Calculated properties

HSE06 run on monoclinic ZrO2, Se-on-O substitution, 4-coordinate O site, mean O–Zr bond length 2.21 Å, spin-only moments 1 μB (charge +5) and 0 μB (charge +4) (remark: it has rearranged away from the named sites; one charge is never the lowest (negative U); an unsure charge correction; the host itself traps this carrier about as well) finished: (+5/+4) charge transition level above the VBM = 0.29 eV, (+5/+4) charge transition level below the CBM = 5.00 eV
RPBE//r2SCAN+rVV10 run on clean Si(001)-2×1 with a single As atom immediately beneath the site, reaction SiH2Cl2(g) → SiHCl2* + H* (dissociative adsorption) at the two atoms of one dimer (bare Si and bare Si), A = 2.36 nm² per surface cell (remark: r2SCAN+rVV10 missed its lab check on barriers) finished: surface reaction barrier from the adsorbed reactant, E_act = 0.19 eV
LAK on r2SCAN geometries run on amorphous indium zinc oxide with an atomic In:Zn ratio of 1:1, O atom (bonded to 4 In; 2.75 Å from the defect) at an O vacancy holding one H (charge +1; as H on metal; the missing O was bonded to 3 In and 1 Zn; nearest metals Zn at 1.8 Å, In at 2.2 Å, In at 2.3 Å, In at 2.8 Å and In at 2.9 Å) (remark: such values missed their lab check; a learned potential made the glass) finished: ¹⁷O C_Q = -2.29 MHz
rev-vdW-DF2 run on reaction 3 Al(CH3CH(CH2)CH3)3(g) + Ni(CH2CHCH2)2(g) → NiAl(s) + 2 Al(CH3CH(CH2)CH3)2(CH2CHCH2)(g) + 5 CH3C(CH2)CH3(g) + 5/2 H2(g) (remark: this method missed its lab check, putting depositions too far uphill) finished: electronic energy of reaction = 1.39 eV, reaction free energy at 200 °C with each gas at 1 bar = -3.18 eV, reaction free energy at 300 °C with each gas at 1 bar = -4.00 eV, reaction free energy at 400 °C with each gas at 1 bar = -4.82 eV
r2SCAN run on HfN [Fm-3m], In diffusion by exchange with a vacancy, substitutional on the N site, paired with V_N finished: net Bader charge of the In atom in the transition state = -1.59 e, m_In at the TS = 0 Bohr magnetons, relaxation volume at the saddle point = 29.3 Å^3, d_min(In-Hf) at the TS = 2.47 Å, d_min(In-N) at the TS = 3.06 Å
r2SCAN run on O vacancy with added F near the interface of nitrided SiO2 on the polar faces of 4H-SiC, nitrided a-SiO2 on 4H-SiC(0001), Si face, interface 1, 0.9 Å into the SiO2 (remark: one site in one model; not checked against measurements) finished: binding energy (positive if bound) relative to interstitial F 5.3 Å into the amorphous SiO2 (Fermi level at the VBM of 4H-SiC) = 4.70 eV, binding energy (positive if bound) relative to interstitial F 5.3 Å into the amorphous SiO2 (Fermi level at mid-gap of 4H-SiC) = 2.09 eV, binding energy (positive if bound) relative to interstitial F 5.3 Å into the amorphous SiO2 (Fermi level at the CBM of 4H-SiC) = 0.49 eV
r2SCAN run on Au_Ti in a-Ru50Ti50, site-averaged (remark: this method missed its lab check; a learned potential made the glass; only 1 site gave a value; sites were chosen for an easy hop of the host's atom) finished: relative activation energy for vacancy hopping vs Ti (barrier difference less binding) = -0.31 eV
PBEsol on HSE06 geometries run on GaAs, Ga-site vacancy adjacent to an As antisite on the Ga site, charge 0, spin 1/2, about C1 symmetry, nucleus: As with 3 Ga at 2.43 to 2.46 Å, with the most spin (remark: probably depends on the cell's size; rough, as it's sensitive to the k-mesh) finished: ⁷⁵As NQCC = 29.1 MHz
HSE06 run on ScAl7N8 [Cm], Pd on Sc's site, an ordered alloy (remark: less sure for a partly filled d or f shell; the host's gap may be too narrow) finished: (-1/-2) charge transition level above the VBM = 3.64 eV, (-1/-2) charge transition level below the CBM = 1.71 eV, (-2/-3) charge transition level above the VBM = 4.43 eV, (-2/-3) charge transition level below the CBM = 0.92 eV
r2SCAN on HSE06 geometries run on quartz-type GeO2, P-on-Ge substitution adjacent to an Al-on-Ge substitution, charge +1, spin 1/2, about C1 symmetry, nucleus: Ge with 4 O at 1.72 to 1.75 Å, 3.48 Å from the atom with the most spin (remark: HSE06, which gave the structure, may spread the hole too far; the isotropic part lacks core polarization) finished: isotropic hyperfine coupling A_iso of the ⁷³Ge nucleus = 2.43 MHz, uniaxial part (A∥ − A_iso)/2 of the Ge-73 hyperfine tensor = -0.07 MHz
HSE06 run on O vacancy with added H near the amorphous SiO2/amorphous InGaZnO4 interface, distance from interface 2 into the amorphous InGaZnO4: 3.1 Å (remark: one site in one model; a lower structure may be missing; the passivant doesn't stay bonded at the defect; an unsure charge correction; its depth differs with its charge; not checked against measurements) finished: reaction energy for defect passivation using H2 molecules as source or sink of atoms, Fermi level at the middle of the amorphous InGaZnO4 band gap (exothermic negative) = -1.62 eV
r2SCAN-D4/SMD//B3LYP-D4 run on the aqueous reaction HCl + Hf(OH)3(NHHfF3) → HfF3Cl + Hf(OH)3(NH2), undissociated molecules at 1 mol/L in pure water, no explicit solvent (remark: checked against only a few measurements) finished: ΔG of reaction (25 °C) = -73.0 kJ mol⁻¹
ωB97M-V with measured sublimation enthalpies run on reaction Ru(chd)(CO)3(g) + 3 H2O(g) → Ru(s) + C6H6(g) + 3 CO2(g) + 4 H2(g), chd: 1,3-cyclohexadiene (remark: this method missed its lab check) finished: 298 K reaction enthalpy = -0.19 eV
PBEsol + Kubo-Greenwood run on amorphous Ti36Al54N10, melt-quenched, atoms at rest (remark: the same calculation in r2SCAN missed its lab check on glasses; a learned potential made the glass) finished: electrical resistivity in the T → 0 limit = 177 μΩ-cm
r2SCAN run on CuAu-I ordered InGaAs2 [P-4m2], Be on Ga's site next to Si on In's site, In and Ga in alternate (001) planes (the real alloy is mostly random), charge 0 finished: mean Bader charge on 2 In atoms at 3.5 Å from the defect centre = 0.70 e, Q_As (Bader, single atom at r = 4.1 Å from the defect centre) = -0.93 e, Q_As (Bader, single atom at r = 4.3 Å from the defect centre) = -0.75 e, Q_In (Bader, single atom at r = 4.6 Å from the defect centre) = 0.70 e, Q_Ga (Bader, single atom at r = 5.4 Å from the defect centre) = 0.68 e, Q_In (Bader, single atom at r = 5.5 Å from the defect centre) = 0.70 e
r2SCAN run on amorphous Al2O3 between TaN(001) electrodes with 4.8 more O per nm², O atom (bonded to 3 Al at 1.75 to 1.84 Å; 2.8 Å from the defect's centre; 3.6 Å into the amorphous Al2O3 from the electrode's outer plane) at interstitial O (2.0 Å into the amorphous Al2O3 from the electrode's outer plane) in a stack (remark: one small model of the interface; the stack has a lower, rebuilt form; includes a wider rearrangement of the stack; atoms move off their sites) finished: Bader charge on O in the ground state = -1.71 e, number of electrons gained by the core-ionized atom in bands within ~1 eV of E_F = 0.00
rev-vdW-DF2//r2SCAN+rVV10 run on Ta(NMe2)5 adsorbed on Ge(100)-(2×1), with one H on each dimer atom, coverage 0.78 per nm², reacted: TaC10H31N5 (with H from the surface, on Ge) (remark: not checked against measurements; other products may be lower) finished: reactive adsorption energy relative to the gas-phase molecule (negative = exothermic) = -1.07 eV
r2SCAN+rVV10 run on iPrOH adsorbed on α-cristobalite SiO2(101) with 4.9 F per nm², coverage 0.61 × 10¹⁴ cm⁻², molecular state finished: total Bader charge summed over the adsorbate atoms, net of nuclear charge = 0.03 e, adsorption-induced vacuum level shift = -0.35 eV
RPBE on rescaled r2SCAN geometries run on Mo3Si [Pm-3n], C trapped at a vacancy of Si, C next to 6 Mo, including the vacancy's formation, C taken from CH4 with release of H2, removed Si referred to the pure element (remark: not checked against measurements) finished: heat of solution without zero-point correction = 5.87 eV, energy of dissolution (r2SCAN ZPVE included) = 5.27 eV
LC-ωPBE + transition-state theory with a kT/h prefactor run on near-interface Si dangling bond with two Si and one Ge back-bonds at SiO2 on Si-strained Si0.5Ge0.5(001), 0.8 Å into the Si0.5Ge0.5 from interface 2, total charge 0, reaction: Si• + HCl → Si-Cl + H (remark: one path at one site in one model; a route with other bond changes is lower; the released atom ends up bonded, not free; not checked against measurements) finished: decadic logarithm of the forward rate constant in 1/s, corrected for zero-point energy, at 125 °C = 4.3, decadic logarithm of the forward rate constant in 1/s, corrected for zero-point energy, at 400 °C = 8.0, log10(k_rev/s⁻¹) with zero-point energy correction at 125 °C = -7.9, log10(k_rev/s⁻¹) with zero-point energy correction at 400 °C = 0.8
ωB97M-V//ωB97X-D3(BJ) run on the gas-phase ligand exchange Ni(tmeda)Cl2 + AlI3 → Ni(tmeda)ClI + AlClI2, tmeda: tetramethylethylenediamine (remark: not checked against measurements) finished: enthalpy change of the reaction at 298 K = -27.5 kJ mol⁻¹, Gibbs free energy change for the reaction at 100 °C and 1 bar = -31.9 kJ mol⁻¹, Gibbs free energy change for the reaction at 200 °C and 1 bar = -33.0 kJ mol⁻¹, Gibbs free energy change for the reaction at 300 °C and 1 bar = -34.2 kJ mol⁻¹, Gibbs free energy change for the reaction at 400 °C and 1 bar = -35.3 kJ mol⁻¹
r2SCAN+rVV10 run on nonpolar orthorhombic Pbcn polymorph of Hf0.75Zr0.25O2 at an Ca cation fraction of 3.12% and a compensating O-vacancy site fraction of 1.56%, stress-free, Hf23Zr8CaO63 SQS supercell, one configuration finished: average effective coordination number of O = 2.9, mean interatomic distance from O to its bonded neighbors = 2.085 Å
HISS + one-dimensional multiphonon theory with HSE06 coupling run on beta-SiC, interstitial H atom, N↑ − N↓ equivalent to 1 μB at q = 0 and 0 μB at q = -1, higher-lying local minimum at q = 0 (remark: one charge is never the lowest (negative U); such values missed their lab check badly, and real capture can be far faster) finished: electron capture cross section by direct multiphonon emission at room temperature for the defect in charge state 0 = 1.7e-16 cm²
rev-vdW-DF2 run on the reaction Ir(C2H4)2(Cp)* → Ir(C2H4)2* + (Cp)* on Ir(211) precovered with 7.7 CO per nm², 1.82 nm² cell (remark: this method missed its lab check on clean surfaces' barriers; the barrier may be too high, as the path starts above the reactants' lowest state; the clean surface was searched harder than the layer; DFT didn't follow the whole path; it binds differently on the clean surface) finished: ΔΔE_TS (covered − clean, each vs. gas phase) = 5.52 eV